Formula & Space group & Case & measured & Method & Theoretical direct band gap [eV] \\
\hline
hexagonal lanthana & P$\bar{3}$m1, no. 164 & +1.6% biaxial strain in the (0001) plane, other dimensions held & La2O3 (C-form, Ia-3): optical gap 5.6 eV (film, onset of strong absorption, UV absorption edge) & HSE06@PBE & 5.875 \\